Calculated properties

According to PBEsol + Boltzmann transport with a constant mean free path, B2 ScRh (Pm-3m) (r2SCAN structure) (remark: the same calculation in r2SCAN missed its lab check) has an ordinary weak-field Hall coefficient at 295 K (negative if electron-like) of 1.27 ×10⁻¹⁰ m³/C.